DFT results

When NiPdSi2 [Pmc21] is calculated with LAK, the theoretical electronic band gap is 0.00 eV. We ran HSE on Ni1 Rh2 Ru7 [P3m1, trigonal] (biaxial ε∥ = -4.5%, (0001) plane) and found that its theoretical electronic band gap is 0.00 eV.